First-principles data

When interstitial C in C (space group Fd-3m) (charge +1, spin 1/2, about D2 symmetry, nucleus: C with 3 C at 1.28 to 1.41 Å, part of the defect and with the most spin, mean of 2 alike) is calculated with HSE06, the isotropic ¹³C hyperfine coupling constant is 34.4 MHz, the anisotropic ¹³C HFC A_aniso (A∥ = A_iso + 2A_aniso) is 43.4 MHz, the atomic spin population (Voronoi partitioning) is 0.350 electrons, the integrated s spin density inside the atomic PAW sphere is 0.012 electrons and the spin-up minus spin-down p occupation in the atom's PAW sphere is 0.221 electrons.

We ran PBEsol on HSE06 geometries on C on O's site next to a vacancy of O in α-Al2O3 (space group R-3c) (charge -1, spin 1/2, about C1 symmetry, nucleus: C with 4 Al at 1.85 to 1.91 Å, part of the defect, 4.03 Å from the atom with the most spin) and found that its isotropic ¹³C hyperfine coupling constant is 41.9 MHz, its anisotropic ¹³C HFC A_aniso (A∥ = A_iso + 2A_aniso) is 18.4 MHz and its atomic spin population (Voronoi partitioning) is 0.194 electrons.